Calculated properties

beta-tridymite silicon dioxide, applied [11-20]–[0001] shear of +2.25% by BKS (force field) => elastic strain energy 1.257 meV per atom, tangential stress 1.057 GPa
ordered Y3Sc0.5Ga0.5N4 (space group P2/m), +3% isotropic strain within the (001) plane by PBEsol => elastic strain energy 26.82 meV per atom, average in-plane stress (tensile positive) 10.38 GPa